At the r2SCAN+rVV10 level, AgSr2LiSb2 (space group P-6m2) shows a density of 5.29 g/cm³, an energy above competing phases of 7 meV/atom and a cohesive energy of 3.38 eV/atom.
At the GGA-PBEsol level, Cd2Pt3Li (space group P4/mmm) shows a density of 14.82 g/cm³ and a states at Fermi level of 0.296 per eV per atom.
At the r2SCAN+rVV10 level, Ta2Zn2Mg2O9 (space group P3c1) shows a density of 7.05 g/cm³, an energy above competing phases of 14 meV/atom and a cohesive energy of 6.04 eV/atom.
According to r2SCAN meta-GGA, SnPd2Li2 (space group R-3m) has a density of 7.36 g/cm³, an energy above competing phases of 37 meV/atom, a cohesive energy of 3.47 eV/atom and a states at Fermi level of 0.31 per eV per atom.
According to GGA-PBEsol, YZnH (space group P4/nmm) has a density of 5.16 g/cm³ and a states at Fermi level of 0.38 per eV per atom.
At the r2SCAN+rVV10 level, ZnSiO3 (space group R-3) shows a density of 3.31 g/cm³ and a cohesive energy of 5.46 eV/atom. In the lab, ZnSiO3 (ilmenite, R-3) shows a density of 5.253 g/cm³ (X-ray density, powder X-ray diffraction).
At the r2SCAN meta-GGA level, YSi (space group Pnma) shows a density of 3.93 g/cm³, an energy above competing phases of 117 meV/atom, a cohesive energy of 5.18 eV/atom and a states at Fermi level of 0.28 per eV per atom. As measured, YSi (Cmcm) has a density of 4.53 g/cm³ (X-ray).
According to r2SCAN meta-GGA, ZrLi2N2 (space group P-3m1) has a density of 4.37 g/cm³ and a cohesive energy of 5.00 eV/atom.